Task: estimate the PBEsol result for IrCoSi in P4/nmm (remark: doubtful).
Answer: bulk modulus 275 GPa

Q: What does PBEsol give for MgCdCu$_3$Sn in P6$_3$mc (in the MgCdCu$_3$Ga lattice)?
A: The bulk modulus is 159 GPa.

Q: What does MACE-MPA-0 (machine-learned potential) give for TaSi$_3$C$_4$ in Amm2?
A: The bulk modulus is 181 GPa.

Task: estimate the PBEsol result for Y$_5$Ti$_3$N$_8$ in R-3m.
Answer: bulk modulus 208 GPa

Task: estimate the PBEsol result for Hf$_8$Ru$_3$Au in P4/mmm.
Answer: bulk modulus 158 GPa

Q: What does PBEsol give for Na2MgTiS4 in I-42m?
A: The bulk modulus is 34 GPa.

Task: estimate the PBEsol result for Li$_2$AgAsI$_6$ in R-3.
Answer: bulk modulus 22 GPa

Task: estimate the rVV10 result for BiSb$_3$P$_4$Se$_4$ in P1 (in the BiSb$_3$P$_4$S$_4$ lattice).
Answer: bulk modulus 28 GPa

Q: What does HSE06 give for SrCrFeP$_2$ in I-4m2 (remark: doubtful)?
A: The bulk modulus is 45 GPa.

Q: What does PET-OMAD-S (machine-learned potential) give for Si3Ge6C in R3m?
A: The bulk modulus is 81 GPa.

Q: What does MACE-MPA-0 (machine-learned potential) give for NbAlN in P4/nmm (remark: doubtful: the cell is unstable against strain in DFT)?
A: The bulk modulus is 208 GPa.

Q: What does PBEsol give for Ag$_4$InSn$_2$Sb in Pmm2?
A: The bulk modulus is 72 GPa.

Task: estimate the SevenNet-0 (machine-learned potential) result for kaliochalcite (KH$_3$Cu$_2$S$_2$O$_{10}$).
Answer: bulk modulus 40 GPa

Q: What does PBEsol give for Ba$_2$Pd$_3$P$_3$ in Immm?
A: The bulk modulus is 96 GPa.

Task: estimate the PBEsol result for Y$_2$Ag$_5$Si$_2$ in P4/mmm.
Answer: bulk modulus 98 GPa

Q: What does PET-OMat-S (machine-learned potential) give for Hf$_3$SnSi in Cmmm?
A: The bulk modulus is 122 GPa.

Task: estimate the PBEsol result for Li$_2$VF$_6$ in P-31m.
Answer: bulk modulus 65 GPa

Q: What does r²SCAN give for Ca2PdAu3Cd2 in P3m1 (on the lattice of Ca2PdAu3In2)?
A: The bulk modulus is 73 GPa.

Task: estimate the MACE-MPA-0 (machine-learned potential) result for Fe$_4$Pd$_3$ in I4/mmm.
Answer: bulk modulus 158 GPa

Task: estimate the MACE-MPA-0 (machine-learned potential) result for RhIrNi$_2$Al$_4$ in Pmm2.
Answer: bulk modulus 195 GPa

Q: What does PBEsol give for NbRu$_5$Al$_4$ in P4/mmm?
A: The bulk modulus is 223 GPa.

Task: estimate the SevenNet-l3i5 (machine-learned potential) result for Ru$_3$IrGa$_4$ in R-3m.
Answer: bulk modulus 204 GPa

Task: estimate the PET-OMat-S (machine-learned potential) result for CrPt$_3$ in Pmmn (remark: not the ground state).
Answer: bulk modulus 137 GPa

Task: estimate the HSE06 result for ordered Mg$_{0.25}$Zn$_{0.75}$S$_{0.5}$Se$_{0.5}$ in Pmm2.
Answer: bulk modulus 64 GPa

Q: What does CHGNet 0.3.0 (machine-learned potential) give for La2NiTiO6 in R-3 (remark: not the ground state)?
A: The bulk modulus is 153 GPa.

Task: estimate the HISS result for BaPt in P63/mmc.
Answer: bulk modulus 53 GPa

Task: estimate the PBEsol result for InGeSb in R3m.
Answer: bulk modulus 33 GPa

Task: estimate the rev-vdW-DF2 result for Sn$_3$SeTe$_2$ in P-3m1 (in the Ge$_3$SeTe$_2$ lattice) (remark: doubtful: differences from other cells or methods may come from unequal k-meshes, smearings or other settings).
Answer: bulk modulus 86 GPa

Q: What does LDA give for CdZnSeTe in Pmm2?
A: The bulk modulus is 56 GPa.

Q: What does r2SCAN+rVV10 give for SbI$_3$ (antimony(III) iodide) in C2/m?
A: The bulk modulus is 13 GPa.

Q: What does MACE-MPA-0 (machine-learned potential) give for RhCu$_2$ in Cmcm?
A: The bulk modulus is 156 GPa.

Q: What does PBEsol give for ordered AlAs$_{0.75}$Sb$_{0.25}$ in I2$_1$2$_1$2$_1$?
A: The bulk modulus is 66 GPa.